DFT results

When BaAg<sub>3</sub>Sn (I4mm, No. 107) is calculated with HSE06, the theoretical energy band gap is 0.00 eV.
We ran r2SCAN on a (10-11)-oriented W<sub>4</sub>Ni<sub>9</sub> surface (R-3m, No. 166) (7.9 Å thin film) and found that its theoretical energy band gap is 0.00 eV.
When a (100)-oriented MgZn<sub>2</sub>SSe<sub>2</sub> surface (I-4m2, No. 119) (9.9 Å thin film) is calculated with HSE06, the theoretical energy band gap is 3.18 eV.
When Na2PdH6 (Fm-3m) is calculated with HSE12s, the theoretical energy band gap is 3.92 eV.
We ran HSE06 on a (110)-oriented Ca<sub>3</sub>Mg<sub>4</sub>La surface (P4/mmm, No. 123) (11.1 Å thin film) and found that its theoretical energy band gap is 0.00 eV.
When a 2D form of ZrSn<sub>2</sub>S<sub>2</sub>Se<sub>4</sub> (C2/m, No. 12) (2L) is calculated with r2SCAN+rVV10, the theoretical energy band gap is 0.59 eV.
We ran PBEsol on Ta<sub>3</sub>MoSi<sub>2</sub> (Fmm2, No. 42) and found that its theoretical energy band gap is 0.00 eV.
We ran HSE06 on the (100) surface of Cs2RhF4Cl2 (I4/mmm) (3.5 Å film) and found that its theoretical energy band gap is 2.25 eV.
When Y2Sc2Ag3Hg5 (P1) is calculated with r2SCAN, the theoretical energy band gap is 0.00 eV.
We ran rVV10 on a 2D form of Sc<sub>2</sub>BiSbTe<sub>6</sub> (Pm, No. 6) (2L) (remark: doubtful: the gap is so narrow that the bands may be crossed or inverted) and found that its theoretical energy band gap is 0.12 eV.
We ran HSE06 on Hf<sub>2</sub>Ti<sub>2</sub>BiSb (I4mm, No. 107) and found that its theoretical energy band gap is 0.00 eV.
We ran HSE06 on a (001)-oriented Pd<sub>8</sub>Zn<sub>2</sub>As surface (Immm, No. 71) (6.6 Å thin film) and found that its theoretical energy band gap is 0.00 eV.